DFT results

According to LAK on r2SCAN geometries, an O atom (bonded to 1 In, 1 Ga and 1 Zn at 1.82 to 2.15 Å) in amorphous InGaZnO4 (cooled at 270 K/ps) (defect-free, quenched sample 2) (remark: such values missed their lab check; a learned potential made the glass; the sign means little, as η is near 1) has a C_Q (e²qQ/h) of ¹⁷O of -3.74 MHz.